{"formula": "reaction Ti(N(CH3)2)2Cl2* → Ti(N(CH3)2)2Cl* + Cl* on Al-terminated γ-TiAl(110) precovered with 7.3 CH3 per nm²", "case": "1.37 nm² surface supercell", "xc": "rev-vdW-DF2", "remark": "the barrier may be far too high, as the path may not begin at the reactant's lowest pose; the surface itself rearranges; counts from the reactant's rearranged layer", "Ti-Cl distance in the transition state (breaking bond) [Å]": 3.24, "magnitude of the transition state's imaginary frequency (rigid slab) [cm-1]": 14, "zero-point correction to the forward barrier [eV]": 0.01}
{"formula": "Ti(CH3)Cl3(ads) → Ti(CH3)Cl2(ads) + Cl(ads) on TiSi2(111) (C54 phase, Si termination, Si precoverage 8.8 nm⁻²)", "case": "1.36 nm² surface supercell", "xc": "rev-vdW-DF2", "Ti-Cl distance in the transition state (breaking bond) [Å]": 2.70, "magnitude of the transition state's imaginary frequency (rigid slab) [cm-1]": 73, "net Bader charge on the adsorbate in the transition state [e]": -0.32, "zero-point correction to the forward barrier [eV]": -0.01}